| crystal | space group | system | functional | result |
|---|---|---|---|---|
| monoclinic HfO2 | P21/c | vanadium (V, which isn't a vacancy) on Hf's site, charge -2, spin 3/2, about C1 symmetry, nucleus: O with 2 Hf at 1.96 to 2.06 Å and 1 V at 2.04 Å, 2.04 Å from the atom with the most spin | DFT-HSE06 | ¹⁷O A-tensor eigenvalue of smallest magnitude 1.87 MHz; oxygen-17 hyperfine interaction tensor eigenvalue with the middle absolute value 3.46 MHz; principal component of A(¹⁷O) with the largest absolute value 4.21 MHz; core-polarization contribution to the ¹⁷O isotropic hyperfine coupling constant -0.02 MHz |
| Ag-for-N substitution at one site 4.3 Å below the TiN(100) surface | - | - | rev-vdW-DF2 | Ag height above the topmost atoms of the clean surface -4.17 angstrom; shift of Ag from its lattice site 0.13 angstrom; nearest Ag–Ti separation 2.35 angstrom; atoms-in-molecules (AIM) charge of silver -0.77 e; max. host atom displacement 0.43 angstrom |